Computed values

α-cristobalite SiO2(101) with 4.9 single silanols per nm², surface O atom (bonded to H and Si, and to Ga of the adsorbate; 0.1 Å above the adsorbate-free surface's top heavy atom) beside intact adsorbed Ga(NMe2)3, coverage 0.61 per nm² | r²SCAN+rVV10 (remark: at best metastable, as a reacted form is lower) | r(O-H) 0.98 angstrom | r(O-Si) 1.66 angstrom | distance from surface O to the bonded Ga atom of the adsorbate 2.08 angstrom